Simulation summary

Si(111):Cl, reaction AsH3(g) + Cl* → AsH2* + HCl(g) (exchange with a surface group; the two bonds swap partners) at a surface Si atom, periodic cell with a 1.15 nm² cross section
functional: r2SCAN+rVV10
As-Si distance at the transition state (a bond that the reaction forms): 2.40 Å
H-Cl distance at the transition state (a bond that the reaction forms): 1.73 Å
As-H distance at the transition state (a bond that the reaction breaks): 1.60 Å
Si-Cl distance at the transition state (a bond that the reaction breaks): 3.33 Å
lower bound on the transition state's imaginary frequency: 657 cm-1